First-principles data

Calculations on a sheet of BiGaSnTe (R3m) (2 layers) with r2SCAN+D3(BJ) yield a mean distance to the nearest neighbour of 2.703 Å, a height between the outermost atoms of 13.78 Å and a mean spacing of the layers of 8.562 Å.